At the MACE-MPA-0 (machine-learned potential) level, the neutral K vacancy in cubic K₂TaSnO₆ in Fm3̄m (30-atom cell, from the pure elements) shows a formation energy of 4.6 eV.
According to HSE, the (110) surface of HfCoNiGa in F-43m (4.2 Å film) has a vacuum work function of 3.9 eV.
According to GGA-PBEsol, rhombohedral Cd₃In₂O₆ in R3m has a calculated energy gap between occupied and unoccupied states of 0.000 eV.
According to optB88-vdW, the neutral Se vacancy (site 4 of 8) in monoclinic Ta₃WSe₈ in Cm (36-atom cell, from the pure elements) (remark: doubtful: it includes the strain energy of another functional's geometry) has a formation energy of 2.4 eV.
According to CAM-B3LYP, Br at the O position (site 4 of 4) in monoclinic Ba₂VO₄ in P2₁/c (1 in 16) has a calculated widest gap in the density of states around EF of 5.872 eV, a calculated energy gap between occupied and unoccupied states of 5.872 eV, a net spin magnetisation per cell of 5 Bohr magnetons and a largest atomic spin magnetic moment of 1.329 Bohr magnetons.
According to r²SCAN+D3(BJ), trigonal HfPt₂S₃Se₃ in P3m1 has a lattice parameter a of 3.640 Å and a unit-cell edge length c of 16.45 Å.
At the HISS level, triclinic Mg₃Ti₅BiO₁₅ in P1 (middle pair) shows a calculated widest gap in the density of states around EF of 2.725 eV and a calculated energy gap between occupied and unoccupied states of 2.725 eV.
According to GGA-PBEsol, rhombohedral Mg₂Au₄AgAl in R3̄m (remark: without LO-TO splitting) has a highest optical phonon frequency at Γ of 271 1/cm.
At the HSE level, a slab cut parallel to the (100) plane of ScPd₂Cu (about 10 Å thick ({110} on the underlying tetragonal axes), with Mn for the outermost Cu) shows a density of electronic states g(E) within roughly 0.2 eV on either side of the Fermi level of 0.430 states/eV per atom, a spin polarisation in the vicinity of the Fermi level of -8.50 % and a largest atomic spin magnetic moment of 4.575 Bohr magnetons.
According to HSE, the (110) surface of Hf3Ni2Si4 in C2/m (10.7 Å film) has a vacuum work function of 3.7 eV.
According to HSE12, the (101̄0) surface plane of hexagonal Hf₂As in P6̄2m (12.5 Å film) has a vacuum work function of 4.0 eV.
At the HISS level, a slab cut parallel to the (100) plane of Fr₂SnI₄ (about 9 Å thick (on the ordered crystal's own axes)) shows a CBM depth below vacuum of 3.3 eV.
According to HSEsol, the (001) surface plane of triclinic AgCu₃In in P1̄ (18.2 Å film) has a vacuum work function of 4.4 eV.
At the HSE level, the (110) surface of Hf5Zn in P4/mmm (6.7 Å film) shows a vacuum work function of 4.1 eV.
According to HISS, a slab cut parallel to the (110) plane of Au₈Sb (about 13 Å thick, with Pd for the outermost Au) has a calculated bandgap of 0.0 eV.
According to r²SCAN, Ti at the Al position in tetragonal ordered In₀.₈Al₀.₂Sb in I4̄ (1 in 4) (remark: doubtful) has a substitution energy of 0.7 eV.